First-principles data

formula & symmetry & functional & mean atomic volume [A^3/atom] \\
\hline
rhombohedral AgBi2RhO6 & R3 & DFT (r2SCAN) & 14.1 \\